## aminated m-HfO<sub>2</sub>(001) (3.8 bridging NH<sub>2</sub>/nm², 3.8 bridging OH/nm²), etch step *Hf + *OH + HF(g) + NH3(g) → *Hf-F + H2O(g) + NH3(g) (HF turning OH into H2O, with NH3 as the proton's relay), simulation cell with a 1.06 nm² cross-section parallel to the surface
rev-vdW-DF2//r2SCAN+rVV10 results
remark: not checked against measurements; the barrier may be largely the molecule's release from another site; the surface is metastable, as it has a lower form
activation barrier relative to the adsorbed state: 0.48 eV
transition state energy with respect to the separated reactants: -1.12 eV

## a-SiO<sub>2</sub> with 4.1 OH/nm², etch step (*O)2SiF2 + HF(g) + H2O(g) → (*O)SiF3 + *OH + H2O(g) (HF breaking the Si-O back bond, with H2O as the proton's relay), Si site with initial d(Si–F) = 1.58, 1.58 Å and d(Si–O) = 1.59, 1.61 Å, 1.45 nm² supercell
ωB97M-V//r2SCAN+rVV10 with a CCSD(T) cluster correction results
remark: r2SCAN+rVV10 missed its lab check on barriers; one patch of a glass that a learned potential made; one site of one small amorphous model; the reference surface relaxed to a lower form; the surface is metastable, as it has a lower form
activation barrier relative to the adsorbed state: 0.81 eV
transition state energy with respect to the separated reactants: -0.32 eV
reverse barrier height referenced to an intermediate: 0.66 eV

## a-SiN:H ([H] = 20 at.%, cell composition Si<sub>44</sub>N<sub>62</sub>H<sub>26</sub>), reaction Si-N + H2O → Si-OH + H-N of one molecule with one Si-N bond, one reaction site selected for a low transition state, bond length 1.74 Å, 4 N on the attacked Si, 1 H and 2 Si on the leaving N, angles to that bond at N of 115° and 124°
rev-vdW-DF2 on r2SCAN+rVV10 geometries results
remark: barely checked against measurements; the glass is a bond-switching model; probably about 0.2 eV too low, to judge by coupled cluster on molecules; next to no barrier is left with zero-point energy; the attacked bond doesn't fully break
reaction barrier measured from the molecule's most stable state beside the bond: 0.08 eV

## (0001) face of beta-Si<sub>3</sub>N<sub>4</sub> carrying 6.0 NH<sub>2</sub> and 6.0 NH groups per square nanometer, etch step (*N)2(*NH)SiCl + H2O(g) → (*N)2SiCl(OH)···*NH2 (H2O adding across the Si-N back bond (to *NH)), computational cell spanning 1.50 nm² in the surface plane
HSE06-D3(BJ)//r2SCAN+rVV10 results
remark: r2SCAN+rVV10 missed its lab check on barriers
activation barrier relative to the adsorbed reactants: 1.86 eV
TS energy relative to isolated reactants: 1.47 eV

## otherwise clean Si(001)-2×1, with one C atom just under the site, reaction SiH3* → SiH2* + H* (decomposition of an adsorbed fragment; the group's H moves to a surface Si atom that is three or more bonds from its site, and its Si atom bonds to a surface Si atom that is two bonds from its site) at the two atoms of one dimer (Si-SiH3 and Si-H), 2.36 nm² cell
r2SCAN+rVV10 results
remark: this method missed its lab check on barriers; a state with two lone dangling bonds may have a lower, spin-polarized form; the path was followed in a higher electronic state
forward activation energy: 0.96 eV
activation energy of the reverse reaction: 2.24 eV

## a-Si<sub>2</sub>N<sub>2</sub>O with mixed termination (1.7 NH<sub>2</sub> + 3.4 OH + 3.4 NH per nm²), reaction N-H* + SiH4 → N-SiH3* + H2, cell footprint 1.18 nm²
rev-vdW-DF2//r2SCAN+rVV10 results
remark: r2SCAN+rVV10 missed its lab check on barriers; its edge-sharing tetrahedra may be unusually reactive; one patch of a glass that a learned potential made; the slab has a lower form
activation energy from the adsorbed state: 1.45 eV
E<sub>TS</sub> relative to the separated reactants: 1.20 eV

## Si(100)-(2×1), with one H on each dimer atom, etch step F2(g) → F (on a further Si and a further Si) + F (on a further Si), with the surface's Si-Si parted (the first reaction of F2 near the Si-Ge back bond of (*Ge)(*Si)(*SiH)SiH; Ge in place of one of the site's Si neighbours), 1.18 nm² cell
r2SCAN+rVV10 results
remark: this method missed its lab check on barriers; another bond may react more easily; no saddle was found
E<sub>a</sub> from the initial state of the path: 0.00 eV

## Si<sub>0.5</sub>Ge<sub>0.5</sub>(100)-(2×1) surface, each dimer atom capped by one Cl, etch step (*Ge)2GeCl2 + Cl2(g) → (*Ge)GeCl3 + *GeCl (Cl2 breaking the Ge-Ge back bond; once the site has reacted with 1 Cl2), at a site where one Ge atom starts bonded to Cl at 2.14, Cl at 2.25, Ge at 2.43, Ge at 2.53 Å, 1.22 nm² cell
HSE06-D3(BJ)//r2SCAN+rVV10 results
remark: r2SCAN+rVV10 missed its lab check on barriers; a lower path may exist; includes the strain of a crowded layer; one random arrangement of the alloy
activation barrier relative to the adsorbed state: 0.52 eV
transition state energy with respect to the separated reactants: 0.32 eV
activation energy of the reverse reaction: 2.60 eV
largest cumulative energy rise between any state and a later one on the reaction pathway: 0.52 eV

## otherwise clean GaAs(001)-β2(2×4), reaction AsH3(g) + CH3* → AsH2* + CH4(g) (exchange with a surface group; the molecule's H atom bonds to the surface group's C atom, and the rest of the molecule stays on the surface) at a surface Ga atom at the trench's edge, a neighbouring As bears H, 2.55 nm² cell
r2SCAN+rVV10 results
remark: not checked against measurements
activation barrier relative to the adsorbed state: 1.37 eV
E<sub>TS</sub> relative to separated reactants: 0.72 eV
reverse barrier from the adsorbed products: 1.24 eV

## Ru (0001), bare, reaction Hf(NMe2)4 → Hf(NMe2)3* + NMe2* (Hf(NMe2)4 = tetrakis(dimethylamido)hafnium), cell footprint 1.01 nm²
optB88-vdW//r2SCAN+rVV10 results
remark: r2SCAN+rVV10 missed its lab check on barriers; crowded by its periodic images
activation energy from the adsorbed state: 0.65 eV
E<sub>TS</sub> relative to the separated reactants: -2.56 eV

## Cu (111), bare, reaction nPrCOOH → C4H7O2* + H* (by C-H scission; nPrCOOH = butanoic acid), cell footprint 0.88 nm²
optB88-vdW//r2SCAN+rVV10 results
remark: r2SCAN+rVV10 missed its lab check on barriers
activation energy from the adsorbed state: 1.48 eV
E<sub>TS</sub> relative to the separated reactants: 0.79 eV

## hydroxylated (-111) surface of monoclinic ZrO<sub>2</sub>, bearing 4.5 bridging OH groups per square nanometre, reaction (O)2Zr(NEtMe)2* + H2O → (O)2Zr(NEtMe)(OH)* + HNEtMe (co-reactant's ligand exchange; following O-H* + Zr(NEtMe)4 → O-Zr(NEtMe)3* + HNEtMe and then O-H* + O-Zr(NEtMe)3* → (O)2Zr(NEtMe)2* + HNEtMe; the grafted Zr is bonded to four O of the surface), cell cross-section 1.33 nm² parallel to the surface
HSE06-D3(BJ)//r2SCAN+rVV10 results
remark: r2SCAN+rVV10 missed its lab check on barriers; the reference surface relaxed to a lower form
activation barrier relative to an intermediate: 0.30 eV
E<sub>TS</sub> relative to separated reactants: -1.12 eV
E<sub>b</sub>,rev from an intermediate state: 0.34 eV
overall kinetic barrier for reaction and desorption (largest cumulative climb between any state and a later one): 2.28 eV

## Rh(111) with 6.0 Cl per nm² on its terrace, etch step *RhCl + *Cl → RhCl2(g) (the Rh is an adatom, and takes Cl from the terrace), 0.99 nm² cell
RPBE//r2SCAN+rVV10 results
remark: not checked against measurements; another form of the site takes a further ligand with no barrier; its electronic state is in doubt; other bonds change too; r2SCAN+rVV10's magnetism here may be an artefact
E<sub>a</sub> from the initial state of the path: 0.58 eV
reverse barrier from the adsorbed products: 0.05 eV

## otherwise H-covered Ge(111), reaction Br* + H* → HBr(g) (recombinative desorption) at two neighbouring top atoms (Ge-Br and Ge-H), 1.25 nm² cell
RPBE//r2SCAN+rVV10 results
remark: r2SCAN+rVV10 missed its lab check on barriers; no saddle was found
forward activation energy: 1.80 eV

## AlN(0001) with θ(NH<sub>2</sub>) = 0.75 and θ(NH<sub>3</sub>) = 0.25 per top-layer Al atom, reaction N-H* + MoCp2H2 → N-MoH2(C5H5)* + CpH (MoCp2H2 = bis(cyclopentadienyl)dihydridomolybdenum), cell footprint 1.00 nm²
r2SCAN+rVV10 results
remark: this method missed its lab check on barriers; the polar slab has an unscreened field
activation energy from the adsorbed state: 3.25 eV
E<sub>TS</sub> relative to the separated reactants: 2.55 eV

## Pt (111), bare, reaction Ru(tmm)(CO)3 → C7H5O3Ru* + H* (by C-H scission; Ru(tmm)(CO)3 = tricarbonyl(trimethylenemethane)ruthenium), cell footprint 1.07 nm²
RPBE//r2SCAN+rVV10 results
remark: r2SCAN+rVV10 missed its lab check on barriers; its electronic state is in doubt; the adsorbed molecule has a nearly broken bond
activation energy from the adsorbed state: 1.15 eV

## fluorinated (111) surface of bixbyite In<sub>2</sub>O<sub>3</sub> bearing 3.4 bridging fluorine atoms per square nanometer, etch step *InF2 + HF(g) → *InF2-F + H (on 1 O) (HF splitting its H-F bond), computational cell spanning 1.78 nm² in the surface plane
r2SCAN+rVV10 results
remark: not checked against measurements; no saddle was found; the barrier from the intact adsorbed state is unknown
E<sub>a</sub> from the start of the path: 0.00 eV

## fluorinated (10-10) facet of wurtzite-phase ZnO carrying 11.9 F per square nanometre, ligand transfer F* + HBr → Br* + HF, which hands Br to a top Zn atom (originally bonded to 4 F and 1 O), simulation cell with a 1.34 nm² cross-section parallel to the surface
ωB97M-V//r2SCAN+rVV10 results
remark: r2SCAN+rVV10 missed its lab check on barriers; a higher saddle may lie on the way; the saddle covers only a later part of the step; the surface is metastable, as it has a lower form
activation barrier relative to the adsorbed state: 0.06 eV
transition state energy with respect to the separated reactants: -0.30 eV
overall barrier height with desorption, max(E<sub>j</sub> − E<sub>i</sub>) for state j after state i: 0.26 eV

## amorphous WO3 with 4.1 OH per nm² (a model of tungsten's native oxide), reaction Ru(PhEt)(Et-chd) → C16H21Ru* + H* (by C-H scission; Ru(PhEt)(Et-chd) = (1-ethyl-1,4-cyclohexadiene)(ethylbenzene)ruthenium), 1.46 nm² cell
HSE06-D3(BJ)//r2SCAN+rVV10 results
remark: r2SCAN+rVV10 missed its lab check on barriers; a lower path may exist; an electron probably moves on adsorption; crowded by its periodic images; its electronic state is in doubt; may be too low, as electrons probably enter the slab's coarsely sampled conduction band; one patch of a glass that a learned potential made; the adsorbed molecule is an ion; the path was followed in a higher electronic state
activation energy from the adsorbed state: 1.34 eV

## HfF4(100) with one added HfF4 unit, ligand transfer F* + HCl → Cl* + HF, which hands Cl to the added Hf atom (originally bonded to 6 F), 1.52 nm² cell
HSE06-D3(BJ)//r2SCAN+rVV10 results
remark: r2SCAN+rVV10 missed its lab check on barriers
activation barrier relative to the adsorbed state: 0.46 eV
transition state energy with respect to the separated reactants: -0.11 eV
reverse barrier from the adsorbed products: 0.17 eV
overall barrier height with desorption, max(E<sub>j</sub> − E<sub>i</sub>) for state j after state i: 0.75 eV

## otherwise clean (2×1)-Si(001) with a lone P atom right below the active site, reaction BH2* → BH* + H* (decomposition of an adsorbed fragment; the group's H moves to a surface Si atom that is three or more bonds from its site, and its B atom bonds to a surface Si atom that is two bonds from its site) at the two atoms of one dimer (Si-BH2 and Si-H), cell cross-section 2.36 nm² parallel to the surface
RPBE//r2SCAN+rVV10 results
remark: r2SCAN+rVV10 missed its lab check on barriers; its electronic state is in doubt; the surface rearranged as it relaxed
forward activation energy: 1.23 eV
activation energy of the reverse reaction: 1.09 eV

## amorphous Zn<sub>2</sub>SiO<sub>4</sub> network, reaction Si-O + HF → Si-F + H-O of one molecule with one Si-O bond, arithmetic mean across 2 typical bonds
rev-vdW-DF2 on r2SCAN+rVV10 geometries results
remark: barely checked against measurements; a learned potential made the glass; probably about 0.2 eV too low, to judge by coupled cluster on molecules; the search is unsure in glasses with a metal; many such bonds gave no path; the molecule may have easier ways to react; at some sites a higher saddle may lie on the way; at some sites it includes the molecule's move from another atom, where it may react more easily; at some sites the molecule is no longer intact at the start
reaction barrier measured from the molecule's most stable state beside the bond: 0.48 eV

## Si(001)-(2×1) with spectator H adatoms and a single As atom buried directly below the reaction site, reaction Ge2H6(g) → GeH3* + GeH3* (dissociative adsorption) at the two atoms of one dimer (bare Si and bare Si), cell cross-section 2.36 nm² parallel to the surface
r2SCAN+rVV10 results
remark: this method missed its lab check on barriers
activation barrier relative to the adsorbed state: 0.73 eV
E<sub>TS</sub> relative to separated reactants: 0.31 eV
activation energy of the reverse reaction: 2.08 eV
max(E<sub>j</sub> − E<sub>i</sub>) over all states i and later states j of the reaction path: 0.73 eV